At the DD-RSH-CAM level, interstitial Zn in wurtzite InN (P63mc) shows a nearest-neighbour Zn–N distance, charge state +2 of 2.03 Å.

At the DD-RSH-CAM level, interstitial Zn in GaAl7N8 (Cm) (an ordered alloy) shows a nearest-neighbour Zn–N distance, charge state +2 of 1.90 Å, a nearest-neighbour Zn–N distance, charge state 0 of 1.96 Å and a nearest-neighbour Zn–N distance, charge state -2 of 1.91 Å.

At the DD-RSH-CAM level, Zn replacing Al (Zn_Al) in monoclinic ordered In0.125Al0.875N (Cm, no. 8) (alloy with ordered site occupancy, 4b crystallographic site with 4 adjacent nitrogen atoms, 1.90 Å away on average) shows a nearest-neighbour Zn–N distance, charge state +1 of 1.98 Å, a displacement of Zn from the lattice site in charge state +1 of 0.17 Å, a nearest-neighbour Zn–N distance, charge state 0 of 1.99 Å, a displacement of Zn from the lattice site in charge state 0 of 0.16 Å, a nearest-neighbour Zn–N distance, charge state -1 of 2.03 Å and a displacement of Zn from the lattice site in charge state -1 of 0.01 Å.

According to HSE06, a Zn-on-B substitution in hexagonal boron nitride (remark: this charge state isn't settled) has a nearest-neighbour Zn–N distance, charge state +1 of 1.92 Å, a displacement of Zn from the lattice site in charge state +1 of 1.25 Å, a nearest-neighbour Zn–N distance, charge state 0 of 1.85 Å, a displacement of Zn from the lattice site in charge state 0 of 1.15 Å, a nearest-neighbour Zn–N distance, charge state -1 of 1.83 Å and a displacement of Zn from the lattice site in charge state -1 of 1.09 Å.

At the DD-RSH-CAM level, interstitial Zn in Al7BN8 (Cm) (an ordered alloy) (remark: the guest may have taken a host atom's site) shows a nearest-neighbour Zn–N distance, charge state +1 of 1.95 Å.